Computed values

[DFT-LDA] Rb2AuBi [Cmcm]: volume per atom = 35.0 A^3/atom